{"formula": "Hf6CN3", "sg": "Pm", "case": "Zr-on-Hf substitution (site 1 of 6), Zr doping level: 16.7%", "xc": "r2SCAN", "remark": "doubtful", "average distance from the impurity site to the 3 nearest atoms [Å]": 2.319}